Calculated properties

Compound; Symmetry; Functional; Elastic Debye temperature θD [K]
tetragonal MoPd3; I4/mmm; HSE06 hybrid DFT; 393.9
TaTiVSi6; Fmm2; DFT (PBEsol); 600.9
tetragonal BaSrZnN2; I4mm; DFT (PBEsol); 286.9
tetragonal BaSr3S4; P4/mmm; DFT (PBEsol); 308.5